Calculated properties

Task: estimate the DFT (LDA) result for orthorhombic Bi₂Se₂Te(100) (space group Immm) (film thickness 12.7 Å) (remark: doubtful: it includes the strain energy of another functional's geometry).
Answer: γ_surf 0.41 J m-2

Q: What does DFT (r2SCAN) give for the (100) surface of Pb4SnTe5 (space group Immm) (4.5 Å film)?
A: The γ_surf is 0.19 J m-2.

Task: estimate the vdW-DF result for orthorhombic CoPt₃(110) (space group Pmmm) (film thickness 8.8 Å) (remark: doubtful: it includes the strain energy of another functional's geometry).
Answer: γ_surf 1.53 J m-2

Task: estimate the PET-OMat-S (machine-learned potential) result for tetragonal Mg₈Bi(110) (space group I4/mmm) (film thickness 13.7 Å).
Answer: γ_surf 0.67 J m-2

Q: What does DFT (r2SCAN) give for the (001) surface of Pd4Ag5 (space group I4/mmm) (7.9 Å film)?
A: The γ_surf is 1.36 J m-2.

Task: estimate the HISS result for the (10-10) surface of YNi4Ga2Al (space group R-3m) (4.6 Å film) (remark: doubtful: it includes the strain energy of another functional's geometry).
Answer: γ_surf 1.70 J m-2

Task: estimate the DFT (LDA) result for tetragonal Cs₂SeF₄Cl₂(101) (space group I4/m) (film thickness 17.4 Å) (remark: doubtful: it includes the strain energy of another functional's geometry).
Answer: γ_surf 0.12 J m-2

Q: What does DFT (PBEsol) give for orthorhombic Hf₅Ru₆Sn(001) (space group Immm) (film thickness 6.8 Å)?
A: The γ_surf is 2.74 J m-2.

Task: estimate the PET-OMat-S (machine-learned potential) result for orthorhombic Ti₆Ir₅(010) (space group Cmmm) (film thickness 6.3 Å).
Answer: γ_surf 1.86 J m-2

Q: What does hybrid DFT (HSE06) give for cubic Sc₂ZnGa(110) (space group Fm3̄m) (film thickness 4.7 Å) (remark: doubtful: it includes the strain energy of another functional's geometry)?
A: The γ_surf is 1.41 J m-2.

Task: estimate the HISS result for the (001) surface of Mn2Ni4Zn3 (space group C2/m) (22.1 Å film) (remark: doubtful: it includes the strain energy of another functional's geometry).
Answer: γ_surf 1.56 J m-2

Task: estimate the DFT (r2SCAN) result for orthorhombic CoGeTe(001) (space group Pbca) (film thickness 16.5 Å).
Answer: γ_surf 0.76 J m-2

Task: estimate the DFT (PBEsol) result for monoclinic Co₂AgCu₂Al₅(010) (space group Cm) (film thickness 4.0 Å).
Answer: γ_surf 1.62 J m-2

Q: What does hybrid DFT (HSE06) give for hexagonal CrRu₃(112̄0) (space group P6̄m2) (film thickness 6.7 Å) (remark: doubtful: it includes the strain energy of another functional's geometry)?
A: The γ_surf is 3.09 J m-2.

Q: What does DFT (LDA) give for the (001) surface of orthorhombic CsMnO4 (space group Pnma) (4.0 Å film) (remark: doubtful: it includes the strain energy of another functional's geometry)?
A: The γ_surf is 0.16 J m-2.

Q: What does DFT (r2SCAN) give for tetragonal CaAu₂GaGe(100) (space group P4/nmm) (film thickness 6.4 Å)?
A: The γ_surf is 0.89 J m-2.

Q: What does MACE-MPA-0 (machine-learned potential) give for the (101) surface of Ti3Mo2Co (space group P4/mmm) (11.6 Å film)?
A: The γ_surf is 2.40 J m-2.

Task: estimate the DFT (PBEsol) result for α-lithium magnesium nitride(110) (space group F4̄3m) (film thickness 3.5 Å).
Answer: γ_surf 1.20 J m-2

Q: What does DFT (r2SCAN) give for the (010) surface of Ca2Cu2Sn (space group C2/c) (11.2 Å film)?
A: The γ_surf is 0.86 J m-2.

Q: What does TM give for ThCr2Si2-type NpFe₂Ge₂(100) (film thickness 4.0 Å) (remark: doubtful: it includes the strain energy of another functional's geometry)?
A: The γ_surf is 1.66 J m-2.

Q: What does DFT (PBEsol) give for tetragonal CuIn₂PSe₂(100) (space group I4̄m2) (film thickness 10.3 Å)?
A: The γ_surf is 0.56 J m-2.

Task: estimate the DFT (PBEsol) result for tetragonal Ca₅Ag(101) (space group P4/mmm) (film thickness 11.0 Å).
Answer: γ_surf 0.66 J m-2

Task: estimate the OFR2 result for the (10-10) surface of Rh3Sn (space group P63/mmc) (14.5 Å film) (remark: doubtful: it includes the strain energy of another functional's geometry).
Answer: γ_surf 1.48 J m-2

Task: estimate the r2SCAN+rVV10 result for tetragonal Zr₅Ru₄Ni(110) (space group P4/mmm) (film thickness 4.5 Å) (remark: doubtful: it includes the strain energy of another functional's geometry).
Answer: γ_surf 2.15 J m-2